{"formula": "Ni (nickel)", "case": "(111) facet, 10.0 Å slab", "xc": "PBEsol", "specific surface energy [J/m2]": 2.27, "experimental value": "Ni (Fm-3m): mean surface energy = 1.9 J/m²"}
{"formula": "LaIrO4", "sg": "P21/c", "case": "(001) surface, 7.4 Å film", "xc": "BLYP", "remark": "doubtful: it includes the strain energy of another functional's geometry", "specific surface energy [J/m2]": 0.82}
{"formula": "Al1 Co1 Mn2", "sg": "P4mm, #99", "case": "(110) facet, 6.0 Å slab", "xc": "PBEsol", "remark": "doubtful", "specific surface energy [J/m2]": 2.55}
{"formula": "Ag2 F5", "sg": "C2/c, #15", "case": "(110) facet, 9.6 Å slab", "xc": "PBEsol", "specific surface energy [J/m2]": 0.26}
{"formula": "Al2 As1 Bi1", "sg": "I-42d, #122", "case": "(110) facet, 8.5 Å slab", "xc": "TPSS", "remark": "doubtful: it includes the strain energy of another functional's geometry", "specific surface energy [J/m2]": 0.50}
{"formula": "Au3 Sn3 Zn1", "sg": "R-3, #148", "case": "(11-20) facet, 7.9 Å slab", "xc": "PET-OMAD-S (machine-learned potential)", "specific surface energy [J/m2]": 0.59}
{"formula": "Al2 N1 P1", "sg": "Cm, #8", "case": "(010) facet, 5.2 Å slab", "xc": "MACE-MPA-0+D3(BJ) (machine-learned potential)", "specific surface energy [J/m2]": 1.47}
{"formula": "Au2 Cu3 Pt2", "sg": "P-1, #2", "case": "(001) facet, 12.3 Å slab", "xc": "r2SCAN", "specific surface energy [J/m2]": 1.59}